Ge(111), with one H on each top Ge atom, after replacing 2.4 H per nm² by Cl, 1.25 nm² cell by r2SCAN+rVV10 -> number of broken back bonds in the cell 0
clean Au(100) surface after uptake of 23.8 H atoms/nm², cell area 1.34 nm² by r2SCAN+rVV10 (remark: a rebuilt layer, which a real surface needn't reach) -> number of broken back bonds in the cell 32
clean Cu(100) surface after uptake of 15.8 S atoms/nm², cell area 1.01 nm² by r2SCAN+rVV10 (remark: a rebuilt layer, which a real surface needn't reach) -> number of broken back bonds in the cell 76